{"formula": "Ga6P5Sb", "sg": "P3m1, #156", "xc": "PET-OMat-S (machine-learned potential)", "formation energy [eV per atom]": -0.33}